Computed values

Within r²SCAN + Landauer transport, the bcc Mo(110) / AlAu2-terminated P21/m AuAl(101) junction (layers listed bottom to top, 13:3 commensurate supercell, up to 1.7% strain, close-packed directions misaligned by 6° between successive crystals) (remark: this method missed its lab check on sharp joins of pure metals; an idealized interface; a layer is distorted or partly rebuilt; may not be converged; a lower structure may exist) is found to have an AR of 2.57 fΩ m².

the (41-53) twin boundary in WC-type WC was studied in LAK + Landauer transport (remark: the same calculation in r2SCAN missed its lab check on pure metals' clean boundaries), where its AR equals 7.36 fΩ m², its 1 − T̄ (T̄ = mean electron transmission probability) equals 60.5 % and its G/A (Landauer) equals 0.08222 ×10¹⁵ S/m².